At the LAK level, WSnLi2O6 in P4/m (under an applied pressure of 2.5 GPa) (remark: doubtful) shows a m_e* of 1.76 mₑ.